At the r2SCAN meta-GGA level, Ca2Sm3Pt3 (P63/mcm) shows a calculated density of 9.37 g/cm3, an energy relative to competing phases of 46 meV/atom and a total density of states (TDOS) at E_F of 0.51 per eV per atom.
At the r2SCAN+rVV10 level, KSc18Te21 (P-62m) shows a calculated density of 5.16 g/cm3, an energy relative to competing phases of 31 meV/atom, a cohesive energy per atom of 4.62 eV atom⁻¹ and a total density of states (TDOS) at E_F of 0.41 per eV per atom.
According to r2SCAN+U, the (001) facet of BaCuSi2O6 (Han purple) (I4/mmm) has an E_surf of 0.60 J/m^2.
At the r2SCAN meta-GGA level, a dilute Cu solute in TaW3 (Cmcm) shows a dissolution energy of copper of 1.96 eV, a heat of solution of copper at its solubility limit of 1.96 eV and a Cu solute misfit volume ΔV of -4.4 Å3.
At the HSE06 hybrid DFT level, AgBe4VO7 (P63mc) shows a calculated band gap E_g of 2.22 eV.
At the r2SCAN meta-GGA level, LaHfSbO6 (P312) shows a shear modulus of elasticity of 57 GPa and a Young's modulus of elasticity of 151 GPa.
At the r2SCAN+U level, the (210) surface of Hf2TiO6 (Pbcn) shows an E_surf of 1.46 J/m^2.
According to r2SCAN meta-GGA, the La3Ge2(10-10) surface (R-3) has a WF of 2.89 eV.
At the r2SCAN meta-GGA level, SiOS (C2) shows a shear modulus of elasticity of 14 GPa and a Young's modulus of elasticity of 30 GPa.
At the r2SCAN meta-GGA level, SrNbCN (P4/nmm) shows a γ (most stable face and termination) of 0.54 J/m^2 and a work function of the most stable termination of the lowest-energy surface of 2.38 eV.
According to r2SCAN+rVV10, NaLiGa2Te4 (I-4) has a bulk modulus K of 28 GPa.
At the r2SCAN meta-GGA level, neutral Va_O in BaMn4O8 (I4/m) shows a ΔM_tot per vacancy of 1.38 μ_B.